an isolated Hf adatom on the clean (001) surface of tetragonal β-Mo₂N-type W₂N was studied in rev-vdW-DF2 (remark: the same calculation in r2SCAN+rVV10 missed its lab check on metal adatoms; the adatom is metastable, as it's lower once it enters or rearranges the surface; the surface is metastable, as it has a lower form), where its atomic adsorption energy with respect to the isolated atom (negative means binding) equals -6.075 eV.